First-principles data

Formula & Case & Theory & Remark & Result \\
\hline
TiN(111) ending in a complete oxygen layer at the would-be nitrogen sites, with every third O atom bonded to H & reaction O-H* + Ru(EtCp)2 → O-Ru(EtCp)* + EtCpH (Ru(EtCp)2 = bis(ethylcyclopentadienyl)ruthenium) at a full inhibitor layer of 3-hexyne (bound by hexyne + H* → C6H11*; 3.1 per nm²), 1.62 nm² supercell & rev-vdW-DF2//r2SCAN+rVV10 & not checked against measurements; from a constrained structure, not a true saddle & transition-state energy (relative to the separated reactants) 4.86 eV; activation barrier (from the adsorbed state) 5.43 eV; shift of the transition-state energy by the inhibitor (inhibited less uninhibited surface, each at its best site) 3.81 eV \\
a-HfO$_{2}$ with a surface OH coverage of 6.7 per nm² & reaction [C5H7O2]* + Hf(MeCp)2Me2 → Me* + [C5H7O2]Hf(MeCp)2Me* (Hf(MeCp)2Me2 = dimethylbis(methylcyclopentadienyl)hafnium) at a full inhibitor layer of acetylacetone (enol) (bound by Hacac + OH* → C5H7O2* + H2O; 3.3 per nm²), less one molecule per cell,, 1.19 nm² supercell & ωB97M-V//r2SCAN+rVV10 & not checked against measurements; an unconfirmed saddle; one patch of a glass that a learned potential made & transition-state energy (relative to the separated reactants) 1.36 eV; activation barrier (from the adsorbed state) 2.17 eV \\
clean (111) facet of Cu & reaction [C3H7O]* + Hf(NMe2)4 → NMe2* + [C3H7O]Hf(NMe2)3 (Hf(NMe2)4 = tetrakis(dimethylamido)hafnium) at a full inhibitor layer of isopropanol (bound by iPrOH → C3H7O* + ½ H2; 3.4 per nm²), less one molecule per cell,, 1.48 nm² supercell & r2SCAN+rVV10 & not checked against measurements; from a constrained structure, not a true saddle; the products lie above the transition state; the top may be a constrained point on the way into the layer & transition-state energy (relative to the separated reactants) -0.12 eV \\
dried amorphous SiO2, with strained, exposed Si and 1.4 free OH per nm² & reaction [C6H5N]H* + Hf(NMe2)4 → [C6H5N]Hf(NMe2)3* + HNMe2 (Hf(NMe2)4 = tetrakis(dimethylamido)hafnium) at a full inhibitor layer of aniline (bound by aniline → C6H6N* + H*; 1.4 per nm²), 1.45 nm² cell & r2SCAN+rVV10 & not checked against measurements; a higher saddle may lie on the way; an unconfirmed saddle; one patch of a glass that a learned potential made; the slab has a lower form & transition-state energy (relative to the separated reactants) -0.38 eV; activation barrier (from the adsorbed state) 1.51 eV \\
clean (110) facet of W & reaction Mo(PhEt)2 → C16H19Mo* + H* (by C-H scission; Mo(PhEt)2 = bis(ethylbenzene)molybdenum) at a full inhibitor layer of aniline (bound by aniline → C6H6N* + ½ H2; 2.7 per nm²), 1.48 nm² supercell & r2SCAN+rVV10 & not checked against measurements; a structure isn't fully relaxed & transition-state energy (relative to the separated reactants) 0.20 eV; shift of the transition-state energy by the inhibitor (inhibited less uninhibited surface, each at its best site) 4.10 eV; reaction energy (from the separated reactants to the adsorbed products) -0.86 eV \\
clean (0001) facet of Ru & reaction Ru(tmm)(CO)3 → C7H5O3Ru* + H* (by C-H scission; Ru(tmm)(CO)3 = tricarbonyl(trimethylenemethane)ruthenium) at a full inhibitor layer of diethyl disulfide (bound by Et2S2 → 2 C2H5S*; 2.5 per nm²), 1.57 nm² supercell & rev-vdW-DF2//r2SCAN+rVV10 & not checked against measurements; an unconfirmed saddle; the inhibitors move aside, over an unknown barrier & transition-state energy (relative to the separated reactants) 0.78 eV; activation barrier (from the adsorbed state) 1.14 eV; shift of the transition-state energy by the inhibitor (inhibited less uninhibited surface, each at its best site) 3.82 eV \\